{"formula": "Ge(111) with one Br on each top Ge atom", "case": "etch step (*Ge)3GeBr + H2O(g) + H2O(g) → (*Ge)3Ge(OH) + HBr(g) + H2O(g) (H2O replacing Br, with a second H2O as the proton's relay), 1.25 nm² supercell", "xc": "r²SCAN+rVV10", "remark": "this method missed its lab check on barriers; a higher saddle may lie on the way", "energy barrier from the adsorbed state [eV]": 1.23, "apparent activation barrier relative to the separated reactants [eV]": 0.69, "reverse activation barrier relative to the adsorbed products [eV]": 0.86}
{"formula": "α-cristobalite SiO2(101) with single silanols (one OH per surface Si) at 4.9 per nm²", "case": "reaction O-Ru(C5H5)* + O3 → O-Ru(C5H5O3)* (oxidant's insertion; following O-H* + RuCp2 → O-Ru(C5H5)* + CpH; the grafted Ru is bonded to one O and one OH of the surface), 1.63 nm² supercell", "xc": "HSE06-D3(BJ)//r²SCAN+rVV10", "remark": "not checked against measurements; a barrierless path may exist; a spin crossing wasn't calculated; its electronic state is in doubt; one determinant describes ozone poorly; the surface has already gained unpaired spins", "energy barrier measured from the adsorbed state [eV]": 0.87}
{"formula": "β-Si3N4(0001) surface with 6.0 NH2 groups and 6.0 NH groups per nm²", "case": "etch step (*N)2(*NH)Si(CH3) + HF(g) + H2O(g) → (*N)2(*NH)SiF + CH4(g) + H2O(g) (HF replacing CH3, with H2O as the proton's relay), cell area 1.50 nm²", "xc": "HSE06-D3(BJ)//r²SCAN+rVV10 with a CCSD(T) cluster correction", "remark": "r2SCAN+rVV10 missed its lab check on barriers; a proton is already shared or passed in the adsorbed state", "activation energy Ea with respect to the adsorbed reactant state [eV]": 2.42}
{"formula": "anatase TiO2(001) without adsorbates", "case": "etch step *TiBr3 + HBr(g) → *TiBr3-Br + H (on 1 O), where Br is shared with Ti (HBr splitting its H-Br bond; once the site has reacted with 3 HBr), 1.28 nm² supercell", "xc": "RPBE//r²SCAN+rVV10", "remark": "not checked against measurements; a higher saddle may lie on the way; the saddle covers only a later part of the step; the surface is metastable, as it has a lower form", "forward barrier measured from an intermediate [eV]": 1.41, "apparent activation barrier relative to the separated reactants [eV]": 0.95}